Relaxed structures from a DFT study of these cases:
- N on O's site with added H near the interface of amorphous Al2O3 on amorphous In3GaZn2O8
- N on O's site near the interface of amorphous Al2O3 on amorphous In3GaZn2O8

They can include metastable forms and reference structures, such as a clean host or a free molecule. Learned potentials proposed many of the starting structures, and made any amorphous part.

A periodic cell (Al52Ga10HIn30NO157Zn20, charge +5, net moment 1 μB), relaxed in HSE06:
271
Lattice="11 0 0 0 11 0 0 0 26.1985" pbc="T T T"
O 0.315 10.039 0.224
O 7.552 9.453 0.294
In 8.262 3.458 0.498
O 5.563 7.17 0.645
In 2.611 3.78 0.661
Zn 6.894 0.199 0.834
Zn 3.582 0.369 0.772
O 9.268 5.111 1.091
Ga 5.78 5.295 1.059
In 3.495 7.47 1.082
O 1.344 7.693 1.14
In 9.406 9.101 1.11
O 6.043 3.175 1.201
O 3.907 5.233 1.424
In 0.121 5.999 1.372
Zn 0.103 2.424 1.598
O 3.294 9.682 1.736
O 9.249 2.241 1.84
O 3.345 2.051 1.93
Zn 1.359 9.703 1.929
O 1.092 3.995 2.258
O 9.505 7.471 2.403
O 5.886 0.122 2.514
O 0.89 0.809 2.607
O 8.915 10.482 2.701
In 5.388 2.133 2.838
O 6.575 5.661 2.797
Zn 8.518 5.72 2.759
O 4.014 7.293 3.15
Zn 4.191 5.22 3.393
Ga 2.386 1.537 3.455
In 4.381 9.517 3.51
Ga 10.398 0.112 3.572
O 0.625 6.499 3.648
O 0.285 9.428 3.601
Zn 9.013 2.659 3.681
O 7.241 1.955 3.984
O 9.584 4.47 4.143
Ga 10.256 7.736 4.093
O 4.752 3.552 4.235
In 7.358 10.724 4.234
O 3.591 0.398 4.301
In 0.735 4.458 4.304
Zn 2.4 7.149 4.26
O 6.194 8.995 4.295
In 6.457 6.955 4.534
O 10.164 1.424 4.837
O 2.668 5.317 4.841
O 1.812 2.608 4.864
O 8.568 7.114 4.994
O 3.077 8.744 5.212
Zn 1.304 9.47 5.25
In 6.506 2.788 5.705
O 6.907 4.878 5.727
O 8.848 10.199 5.769
O 10.909 8.088 5.86
Zn 4.421 0.486 6.029
In 3.336 3.811 5.966
O 6.437 0.535 6.101
In 8.968 5.023 6.067
O 5.316 6.996 6.298
Zn 1.264 1.588 6.478
O 4.653 2.374 6.619
O 0.155 4.722 6.638
O 1.125 10.673 6.694
In 9.396 0.928 6.779
In 8.875 8.405 6.848
O 8.376 2.873 6.876
Zn 0.413 6.609 7.006
In 4.024 8.338 7.091
Zn 5.888 5.456 7.264
O 2.218 2.97 7.614
O 9.324 6.428 7.595
O 1.911 7.741 7.749
O 4.329 10.391 7.673
O 10.955 1.692 8.041
O 7.174 8.845 8.049
Ga 0.95 9.377 7.976
O 4.218 4.768 8.074
In 6.487 10.855 8.111
In 0.402 3.696 8.529
O 10.244 8.979 8.521
In 4.073 2.64 8.601
O 8.421 0.635 8.724
In 7.8 2.819 8.9
O 6.849 4.79 8.927
O 5.925 1.793 9.051
Zn 8.534 5.744 9.197
O 4.309 8.134 9.288
Zn 1.029 0.809 9.509
O 1.728 9.963 9.543
Zn 2.389 7.46 9.631
O 9.55 4.059 9.675
In 3.796 10.269 9.84
In 6.572 8.317 9.933
O 2.922 1.369 9.986
In 4.913 5.302 9.963
Ga 10.157 8.174 10.181
O 5.923 10.311 10.254
O 1.403 3.991 10.431
O 8.524 7.282 10.378
O 0.596 7.075 10.478
In 9.006 0.328 10.746
O 4.459 3.425 10.714
O 10.816 1.42 10.922
Zn 5.872 1.93 11.043
O 7.874 2.129 11.006
O 3.212 6.29 11.027
Ga 2.744 2.877 11.115
O 6.058 6.583 11.073
O 9.813 9.521 11.376
In 9.258 3.493 11.692
In 1.343 5.629 11.763
O 3.619 9.575 11.952
In 4.5 7.632 12.062
Zn 7.934 6.682 12.175
O 6.217 8.662 12.602
Ga 0.105 1.269 12.726
O 5.292 1.305 12.741
O 2.034 2.272 12.739
O 8.192 4.859 12.783
Zn 5.561 10.444 12.762
O 2.76 4.273 12.986
O 9.436 0.366 13.062
O 10.451 2.928 13.311
Ga 9.806 9.367 13.3
In 2.257 9.349 13.424
O 8.654 7.873 13.526
O 1.127 0.065 13.645
N 2.095 3.282 13.613
O 0.299 5.576 13.599
O 0.481 8.342 13.607
O 3.703 7.129 13.868
Zn 4.216 5.184 14.031
O 5.731 4.034 14.076
Ga 5.838 2.183 14.238
Al 7.582 4.291 14.374
H 1.428 0.538 14.522
O 7.667 2.47 14.497
Al 10.814 4.139 14.544
In 6.978 8.444 14.571
Al 0.511 6.955 14.708
O 6.376 10.417 14.686
In 8.974 0.946 15.149
O 9.514 9.9 15.107
O 9.277 4.472 15.403
O 2.885 9.229 15.412
O 7.196 5.72 15.458
O 1.885 6.65 15.735
Al 3.562 7.504 15.735
O 1.745 0.891 15.857
O 5.253 1.571 15.941
O 10.224 7.125 15.897
O 4.033 5.661 15.995
O 5.554 7.636 15.972
O 0.771 4.145 16.052
Al 6.107 0.037 16.288
Al 8.76 6.165 16.257
O 10.345 2.117 16.383
O 2.986 3.297 16.445
Al 9.813 8.802 16.402
Al 1.909 10.283 16.419
Al 1.306 2.439 16.539
Al 2.362 5.017 16.461
Al 5.713 5.794 16.507
O 8.142 8.089 16.696
O 7.769 0.339 16.824
O 0.375 9.549 17.014
Al 4.528 2.775 17.058
Al 9.541 3.531 17.169
O 5.696 4.105 17.302
O 5.475 9.775 17.353
Al 6.524 8.217 17.504
O 8.812 5.156 17.749
O 3.563 7.808 17.715
O 7.994 2.829 17.849
O 6.497 6.374 18.045
O 2.725 10.47 18.021
Al 7.18 4.378 18.232
O 2.183 5.298 18.221
Al 4.077 9.371 18.335
Al 7.862 1.163 18.369
O 1.408 2.314 18.399
O 4.17 1.927 18.559
Al 0.679 9.568 18.767
O 10.37 3.489 18.933
Al 2.552 6.914 18.867
Al 2.583 1.058 18.987
O 6.436 0.569 19.201
Al 1.007 4.406 19.231
O 1.249 8.008 19.238
O 6.742 8.536 19.247
O 9.343 0.857 19.316
O 10.036 9.105 19.315
Al 10.893 1.787 19.413
O 0.863 0.152 19.54
O 10.966 5.784 19.53
Al 7.117 6.819 19.75
O 7.436 4.693 19.943
Al 9.326 5.064 19.89
O 8.825 6.823 20.043
Al 10.538 7.456 20.005
Al 5.082 1.512 20.078
O 4.427 9.347 20.106
Al 6.312 9.97 20.33
Al 9.395 10.38 20.329
O 3.396 6.686 20.398
O 3.294 0.883 20.587
O 1.877 4.208 20.813
O 5.866 6.365 20.907
O 5.897 2.796 21.037
O 0.504 1.922 21.111
O 7.901 10.214 21.108
Al 4.745 7.729 21.248
O 5.515 0.321 21.418
Al 6.091 4.609 21.389
Al 0.946 0.204 21.538
O 9.773 4.602 21.558
Al 2.924 5.467 21.585
O 2.019 9.789 21.568
Al 3.754 10.407 21.581
O 0.008 7.477 21.695
O 10.376 10.453 21.753
O 6.079 8.781 21.906
Al 1.364 3.057 22.098
O 4.326 4.575 22.207
Al 6.498 1.631 22.392
Al 1.611 8.15 22.402
Al 0.012 5.74 22.49
O 3.569 8.207 22.545
O 8.158 2.268 22.725
O 1.799 6.269 22.667
Al 7.44 9.552 22.686
O 7.14 4.835 22.867
O 2.763 2.474 23.045
Al 8.791 4.1 22.98
O 0.559 4.024 23.276
O 3.932 10.887 23.349
O 1.027 0.545 23.374
Al 10.322 9.941 23.431
O 8.878 8.86 23.467
O 6.933 0.056 23.566
Al 4.148 3.436 23.563
O 5.569 2.389 23.735
O 9.724 5.844 23.727
Al 2.647 0.914 23.902
O 0.69 8.849 23.868
O 4.95 6.384 24.116
Al 4.109 7.868 24.198
Al 8.602 1.574 24.313
Al 6.51 5.733 24.278
Al 9.188 7.338 24.426
Al 5.363 10.779 24.397
O 9.823 0.294 24.546
O 9.325 3.348 24.62
O 5.365 9.057 24.801
Al 0.067 3.793 24.946
O 7.506 7.088 24.871
Al 0.506 0.565 25.342
O 4.014 3.377 25.344
O 2.774 8.024 25.319
O 2.309 0.581 25.554
Al 5.701 2.583 25.63
O 6.588 4.587 25.626
Al 0.979 8.394 25.623
O 7.479 1.763 25.692
O 0.403 2.277 25.845
O 10.229 7.739 25.788
Al 6.527 8.203 25.843
O 5.185 0.747 25.874
O 1.018 4.895 25.939

A periodic cell (Al52Ga10HIn30NO157Zn20, charge +4, net moment 2 μB), relaxed in HSE06:
271
Lattice="11 0 0 0 11 0 0 0 26.1985" pbc="T T T"
O 0.264 10.048 0.235
O 7.53 9.476 0.288
In 8.233 3.466 0.476
Zn 3.523 0.387 0.732
In 2.603 3.807 0.666
O 5.566 7.225 0.663
Zn 6.825 0.201 0.806
Ga 5.778 5.35 1.048
O 9.255 5.1 1.125
In 3.483 7.506 1.073
O 1.32 7.708 1.134
In 9.37 9.095 1.115
O 6.016 3.176 1.179
O 3.905 5.268 1.411
In 0.097 6.017 1.368
Zn 0.075 2.461 1.612
O 3.272 9.716 1.741
O 9.218 2.255 1.841
O 3.331 2.054 1.925
Zn 1.335 9.685 1.93
O 1.093 4.009 2.276
O 9.495 7.477 2.432
O 5.881 0.135 2.525
O 0.878 0.83 2.605
O 8.919 10.462 2.739
In 5.394 2.151 2.841
O 6.557 5.689 2.82
Zn 8.508 5.715 2.786
O 3.986 7.332 3.145
Zn 4.207 5.262 3.38
Ga 2.381 1.541 3.457
In 4.378 9.541 3.512
Ga 10.411 0.112 3.576
O 0.306 9.436 3.634
Zn 9.009 2.661 3.691
O 0.626 6.515 3.672
O 7.232 1.964 4.011
Ga 10.255 7.747 4.124
O 4.742 3.578 4.21
O 9.593 4.469 4.174
O 3.585 0.412 4.328
In 0.749 4.478 4.324
Zn 2.399 7.174 4.283
O 6.189 9.009 4.31
In 7.375 10.729 4.263
In 6.483 6.976 4.577
O 10.142 1.409 4.842
O 1.812 2.603 4.886
O 2.686 5.339 4.857
O 8.579 7.12 5.04
O 3.092 8.755 5.258
Zn 1.314 9.473 5.301
In 6.573 2.761 5.777
O 6.929 4.859 5.782
O 8.837 10.184 5.848
In 3.376 3.794 5.917
O 10.921 8.097 5.89
Zn 4.447 0.497 6.05
O 6.452 0.526 6.124
In 8.999 5.016 6.108
O 5.382 7.03 6.37
Zn 1.35 1.604 6.563
O 4.688 2.397 6.637
O 0.204 4.748 6.668
O 1.043 10.698 6.726
In 9.514 0.9 6.82
O 8.467 2.861 6.897
In 8.896 8.404 6.937
Zn 0.451 6.637 7.034
In 4.066 8.357 7.148
Zn 5.937 5.466 7.331
O 2.289 3.03 7.617
O 9.364 6.425 7.629
O 4.355 10.397 7.685
O 1.96 7.782 7.798
O 0.035 1.727 8.144
Ga 0.989 9.42 8.054
In 6.552 10.859 8.137
O 4.299 4.819 8.192
O 7.242 8.853 8.226
In 4.144 2.704 8.645
In 0.508 3.738 8.572
O 10.304 8.944 8.594
O 8.528 0.614 8.742
In 7.944 2.826 8.938
O 6.047 1.86 8.983
O 6.961 4.779 8.97
Zn 8.624 5.738 9.256
O 4.332 8.222 9.436
Zn 1.108 0.905 9.643
O 1.743 10.044 9.6
O 9.683 4.056 9.72
Zn 2.475 7.402 9.654
In 3.821 10.328 9.87
O 3.014 1.423 9.978
In 5.076 5.251 10.078
In 6.711 8.434 10.183
O 5.943 10.469 10.25
Ga 10.245 8.141 10.259
O 0.695 7.053 10.542
O 8.622 7.249 10.452
O 1.457 3.903 10.559
In 9.162 0.314 10.759
O 4.569 3.379 10.771
Zn 6.022 1.769 10.959
O 8.047 2.087 11.019
O 3.299 6.241 11.037
O 10.947 1.382 11.169
O 6.153 6.564 11.192
Ga 2.868 2.881 11.287
O 9.833 9.499 11.434
In 9.565 3.326 11.727
In 1.446 5.598 11.844
In 4.509 7.692 12.011
O 3.617 9.658 12.016
Zn 8.038 6.496 12.192
O 6.274 8.766 12.449
O 5.443 1.327 12.69
N 2.389 1.599 12.74
O 8.427 4.708 12.803
Zn 5.481 10.468 12.826
Ga 0.282 1.107 13.047
O 2.831 4.256 12.954
O 9.563 0.332 13.195
O 10.794 2.9 13.419
Ga 9.793 9.313 13.364
O 8.637 7.791 13.494
In 2.244 9.385 13.471
H 2.409 3.735 13.645
O 0.315 5.598 13.637
O 0.46 8.344 13.613
O 2.99 1.666 13.794
O 3.705 7.2 13.82
Zn 4.287 5.226 13.941
O 5.811 4.054 13.994
Ga 5.895 2.206 14.198
O 1.067 10.936 14.311
Al 7.64 4.264 14.367
O 7.723 2.443 14.518
In 7.015 8.458 14.534
Al 10.751 4.204 14.591
Al 0.497 6.985 14.75
O 6.253 10.355 14.689
O 9.247 9.777 15.134
In 8.978 0.901 15.229
O 7.196 5.723 15.413
O 2.893 9.285 15.442
O 9.245 4.444 15.458
O 1.896 6.719 15.74
Al 3.575 7.565 15.721
O 5.248 1.588 15.866
O 4.043 5.692 15.884
O 10.193 7.116 15.922
O 5.57 7.654 15.918
O 0.8 4.207 15.999
Al 1.654 10.453 16.032
Al 6.024 0.024 16.279
O 2.973 3.365 16.34
Al 8.704 6.193 16.299
Al 2.39 5.085 16.427
O 10.355 2.138 16.454
Al 5.7 5.805 16.455
Al 9.746 8.786 16.485
Al 1.278 2.581 16.685
O 7.693 0.325 16.822
O 1.946 0.992 16.759
O 8.105 8.018 16.758
O 0.298 9.613 16.872
Al 4.49 2.781 16.968
Al 9.431 3.51 17.22
O 5.643 4.12 17.24
O 5.414 9.766 17.358
Al 6.463 8.204 17.502
O 3.659 7.703 17.713
O 7.87 2.82 17.828
O 8.726 5.148 17.753
O 6.433 6.356 18.03
Al 7.088 4.393 18.233
O 2.217 5.284 18.196
O 2.574 10.196 18.184
Al 4.023 9.306 18.336
Al 7.774 1.16 18.369
O 4.125 1.901 18.432
O 1.357 2.612 18.556
Al 0.829 9.601 18.605
Al 2.477 1.006 18.672
Al 2.564 6.886 18.847
O 10.183 3.491 18.964
O 1.222 7.962 19.103
O 10.075 9.104 19.143
O 6.349 0.56 19.179
Al 1.04 4.359 19.217
O 6.717 8.524 19.237
O 9.261 0.866 19.285
O 0.766 0.242 19.415
Al 10.8 1.839 19.427
O 10.963 5.738 19.46
Al 7.104 6.809 19.738
Al 9.316 5.047 19.845
O 7.376 4.714 19.942
Al 10.568 7.447 19.879
Al 4.962 1.516 20.002
O 8.829 6.822 19.973
O 4.431 9.319 20.115
Al 9.391 10.331 20.202
Al 6.276 9.972 20.307
O 3.206 0.873 20.415
O 3.354 6.699 20.417
O 1.837 4.248 20.854
O 5.837 6.386 20.91
O 5.8 2.815 20.985
O 7.895 10.211 21.031
O 0.422 1.934 21.123
Al 4.726 7.757 21.251
Al 0.929 0.206 21.375
O 5.445 0.349 21.381
Al 6.039 4.626 21.379
O 9.737 4.628 21.542
O 1.995 9.783 21.48
Al 3.702 10.46 21.473
Al 2.883 5.497 21.619
O 0.025 7.469 21.588
O 10.373 10.421 21.63
O 6.079 8.802 21.92
Al 1.306 3.067 22.083
O 4.28 4.589 22.243
Al 6.436 1.66 22.326
Al 10.978 5.766 22.449
Al 1.589 8.15 22.356
O 3.529 8.188 22.543
Al 7.469 9.584 22.635
O 8.096 2.304 22.689
O 1.753 6.284 22.706
O 7.095 4.85 22.862
O 2.69 2.432 23.034
Al 8.753 4.125 22.956
O 0.942 0.445 23.306
O 0.514 4.028 23.277
Al 10.392 10.037 23.348
O 3.874 10.877 23.286
O 8.916 8.934 23.429
O 6.918 0.085 23.518
Al 4.082 3.4 23.548
O 5.514 2.368 23.71
O 9.699 5.899 23.693
Al 2.549 0.844 23.842
O 0.664 8.828 23.836
O 4.935 6.427 24.165
Al 4.075 7.901 24.191
Al 8.529 1.576 24.266
Al 6.497 5.773 24.269
Al 5.323 10.805 24.323
Al 9.188 7.409 24.379
O 9.787 0.336 24.518
O 9.276 3.372 24.603
O 7.496 7.151 24.821
O 5.322 9.1 24.794
Al 0.026 3.802 24.94
O 3.986 3.384 25.334
O 2.75 8.063 25.329
Al 0.428 0.579 25.376
O 2.237 0.57 25.512
Al 5.655 2.566 25.615
O 6.598 4.654 25.645
Al 0.945 8.404 25.599
O 7.43 1.777 25.667
O 5.137 0.743 25.838
O 10.201 7.746 25.79
Al 6.501 8.24 25.807
O 0.35 2.291 25.857
O 0.986 4.893 25.948

A periodic cell (Al52Ga10HIn30NO157Zn20, charge +4, net moment 2 μB), relaxed in HSE06:
271
Lattice="11 0 0 0 11 0 0 0 26.1985" pbc="T T T"
O 0.316 10.041 0.222
O 7.546 9.453 0.297
In 8.256 3.46 0.508
O 5.553 7.175 0.643
In 2.614 3.781 0.68
Zn 6.892 0.202 0.837
Zn 3.579 0.381 0.786
O 9.275 5.109 1.088
Ga 5.779 5.302 1.064
In 3.488 7.479 1.084
O 1.338 7.692 1.133
In 9.403 9.098 1.115
O 6.043 3.175 1.205
O 3.909 5.237 1.434
In 0.135 5.985 1.403
Zn 0.106 2.423 1.612
O 3.297 9.689 1.738
O 9.249 2.244 1.841
O 3.349 2.059 1.943
Zn 1.361 9.71 1.93
O 1.098 3.992 2.275
O 9.525 7.463 2.397
O 5.89 0.133 2.513
O 0.903 0.811 2.614
O 8.928 10.482 2.697
O 6.59 5.668 2.785
Zn 8.536 5.71 2.77
In 5.396 2.141 2.856
O 4.011 7.308 3.145
Zn 4.196 5.229 3.405
Ga 2.394 1.546 3.475
In 4.389 9.526 3.516
Ga 10.408 0.105 3.584
O 0.645 6.492 3.646
O 0.3 9.426 3.602
Zn 9.025 2.666 3.687
O 7.252 1.964 3.984
O 9.61 4.475 4.142
Ga 10.272 7.73 4.091
O 4.771 3.565 4.247
In 7.376 10.732 4.243
O 3.615 0.411 4.308
In 0.764 4.455 4.34
Zn 2.414 7.157 4.277
O 6.215 8.999 4.27
In 6.486 6.961 4.527
O 10.177 1.437 4.822
O 2.695 5.324 4.848
O 1.843 2.614 4.887
O 8.588 7.12 4.978
O 3.086 8.762 5.219
Zn 1.303 9.463 5.273
In 6.538 2.784 5.723
O 6.948 4.877 5.71
O 8.893 10.209 5.751
O 10.924 8.081 5.85
Zn 4.445 0.515 6.04
In 3.391 3.849 6.01
O 6.457 0.529 6.089
In 9.005 5.014 6.077
O 5.311 6.989 6.256
Zn 1.331 1.599 6.528
O 4.693 2.384 6.65
O 0.199 4.737 6.637
O 1.057 10.69 6.688
In 9.486 0.923 6.785
In 8.909 8.418 6.843
O 8.429 2.874 6.854
Zn 0.433 6.628 7.036
In 4.051 8.354 7.09
Zn 5.93 5.475 7.242
O 2.267 2.985 7.613
O 9.356 6.443 7.578
O 4.357 10.422 7.681
O 1.911 7.785 7.76
O 4.254 4.769 8.028
O 7.186 8.835 7.998
Ga 0.951 9.421 8.014
O 0.007 1.713 8.085
In 6.524 10.86 8.111
In 0.491 3.716 8.562
O 10.258 8.969 8.554
O 8.466 0.62 8.681
In 4.099 2.639 8.659
In 7.859 2.848 8.872
O 6.896 4.823 8.887
O 5.995 1.797 9.051
Zn 8.581 5.769 9.194
O 4.367 8.137 9.211
Zn 1.124 0.891 9.596
O 9.627 4.114 9.628
O 1.757 9.995 9.557
Zn 2.394 7.538 9.65
In 4.92 5.349 9.917
In 6.57 8.252 9.867
In 3.834 10.32 9.854
O 2.991 1.411 10.011
Ga 10.183 8.173 10.233
O 6.014 10.244 10.262
O 8.546 7.278 10.398
O 1.44 3.921 10.475
O 0.635 7.097 10.554
In 9.012 0.33 10.703
O 4.565 3.469 10.692
O 8.021 2.196 10.935
O 3.265 6.341 10.931
O 10.825 1.415 10.97
Zn 5.985 2.087 11.047
O 6.083 6.573 11.077
Ga 2.866 3.003 11.379
O 9.788 9.543 11.398
In 9.438 3.523 11.637
In 1.462 5.62 11.824
O 3.71 9.577 11.885
In 4.499 7.548 12.145
Zn 7.939 6.648 12.204
Zn 5.673 10.346 12.476
O 5.952 1.156 12.654
N 3.298 1.643 12.74
O 6.204 8.547 12.708
Ga 0.039 1.218 12.774
O 2.676 4.259 12.817
O 8.281 4.794 12.797
O 9.464 0.344 13.164
O 10.698 2.988 13.258
Ga 9.805 9.353 13.338
In 2.365 9.385 13.446
O 8.671 7.852 13.543
O 1.32 0.23 13.573
O 0.263 5.699 13.607
O 0.489 8.498 13.712
O 3.348 7.465 13.799
O 3.64 1.882 13.888
O 5.811 3.827 14.076
Zn 4.031 4.417 14.064
Ga 5.975 1.959 14.279
Al 7.601 4.209 14.37
H 1.539 0.636 14.493
Al 10.799 4.247 14.493
O 7.782 2.422 14.639
In 7.022 8.494 14.617
Al 0.527 7.045 14.731
O 6.472 10.454 14.776
O 9.459 9.852 15.165
In 8.998 0.88 15.276
O 9.305 4.462 15.435
O 7.191 5.663 15.43
O 2.892 9.304 15.503
O 4.01 5.617 15.733
Al 3.51 7.53 15.652
O 1.854 6.693 15.819
O 1.672 0.902 15.914
O 0.87 4.107 15.879
O 10.213 7.122 15.928
O 5.511 7.604 15.936
O 5.354 1.527 16.05
Al 8.741 6.151 16.241
O 3.009 3.28 16.436
Al 2.378 5.023 16.4
Al 5.661 5.769 16.394
Al 6.163 10.989 16.39
O 10.342 2.12 16.517
Al 9.781 8.775 16.465
Al 1.856 10.3 16.453
Al 1.279 2.461 16.555
O 8.099 8.039 16.717
O 7.824 0.265 16.962
Al 4.535 2.733 17.067
O 0.333 9.556 17.052
Al 9.453 3.514 17.19
O 5.627 4.123 17.275
O 5.455 9.725 17.39
Al 6.46 8.151 17.511
O 8.77 5.152 17.75
O 3.574 7.761 17.722
O 7.911 2.838 17.885
O 6.443 6.331 18.018
O 2.669 10.457 18.077
Al 7.105 4.424 18.213
O 2.182 5.266 18.181
Al 4.029 9.342 18.33
Al 7.83 1.181 18.442
O 1.394 2.392 18.45
O 4.133 1.925 18.587
Al 2.528 6.885 18.842
Al 0.687 9.58 18.793
Al 2.546 1.075 19.015
O 10.312 3.503 18.958
O 6.386 0.556 19.22
Al 1.019 4.367 19.214
O 1.241 8.001 19.233
O 6.707 8.489 19.258
O 10.037 9.111 19.341
O 9.302 0.889 19.396
Al 10.851 1.811 19.437
O 0.825 0.189 19.546
O 10.986 5.766 19.531
Al 7.103 6.779 19.745
O 7.396 4.711 19.936
Al 9.328 5.044 19.862
O 8.824 6.804 20.007
Al 10.535 7.441 19.991
Al 5.045 1.502 20.101
O 4.397 9.34 20.109
Al 6.279 9.945 20.323
Al 9.377 10.379 20.348
O 3.372 6.673 20.387
O 3.254 0.884 20.619
O 1.874 4.198 20.815
O 5.843 6.359 20.915
O 5.879 2.787 21.047
O 0.476 1.936 21.137
O 7.872 10.191 21.101
Al 4.72 7.724 21.23
O 5.485 0.309 21.433
Al 6.072 4.605 21.39
Al 0.923 0.218 21.554
O 9.748 4.606 21.553
Al 2.908 5.464 21.581
O 1.982 9.787 21.56
Al 3.726 10.391 21.591
O 10.983 7.474 21.689
O 10.352 10.467 21.775
O 6.047 8.772 21.914
Al 1.354 3.065 22.108
O 4.309 4.573 22.213
Al 6.481 1.622 22.4
Al 1.585 8.148 22.395
Al 10.989 5.74 22.48
O 3.546 8.211 22.535
O 8.141 2.266 22.73
O 1.779 6.269 22.66
Al 7.412 9.544 22.684
O 7.121 4.832 22.87
Al 8.775 4.104 22.979
O 2.749 2.482 23.062
O 0.543 4.033 23.282
O 1.02 0.546 23.389
Al 10.299 9.936 23.443
O 3.907 10.877 23.362
O 8.854 8.859 23.467
O 6.914 0.051 23.565
Al 4.138 3.44 23.573
O 5.553 2.385 23.742
O 9.705 5.848 23.723
Al 2.639 0.922 23.916
O 0.672 8.846 23.864
O 4.932 6.385 24.116
Al 4.095 7.873 24.189
Al 8.6 1.585 24.319
Al 6.492 5.734 24.279
Al 9.172 7.339 24.426
Al 5.346 10.779 24.4
O 9.81 0.294 24.554
O 9.315 3.353 24.619
O 5.354 9.057 24.799
O 7.49 7.088 24.87
Al 0.057 3.799 24.955
Al 0.497 0.569 25.348
O 2.764 8.032 25.314
O 4.011 3.383 25.354
O 2.302 0.602 25.57
Al 5.695 2.583 25.637
O 6.579 4.591 25.628
Al 0.967 8.393 25.622
O 7.473 1.766 25.694
O 0.38 2.279 25.85
O 10.213 7.753 25.779
Al 6.518 8.208 25.844
O 5.178 0.748 25.875
O 1.018 4.891 25.95
